Simulation summary

(211)-oriented RbPd4Sb12 surface [Im-3, no. 204] | r2SCAN | surface formation energy 0.53 J/m2
(10-12)-oriented Ti2SnN surface [P6_3/mmc, no. 194] | r2SCAN | surface formation energy 1.42 J/m2